Simulation summary

r²SCAN+rVV10 with HSE06 band edges gives a tetragonal Ba3In2O6 (001)/cubic PbTe (100) junction a valence offset (film less substrate) of -1.69 eV and a conduction offset (film less substrate) of 0.0436 eV. r²SCAN+rVV10 with HSE06 band edges gives a monoclinic YTaO4 (001)/rhombohedral CaCN2 (01-12) junction a valence offset (film less substrate) of -2.45 eV and a conduction offset (film less substrate) of -1.68 eV. r²SCAN+rVV10 gives an Ag (001)/SiO2 (0001) (quartz type) stack a spacing of 3.03 Å. r²SCAN+rVV10 predicts that a film of cubic ZnSe (110) on antifluorite Na2O (110) has a work of separation of 1.34 J/m², a shortest distance across of 1.99 Å and an interface dipole of 3.30 eV.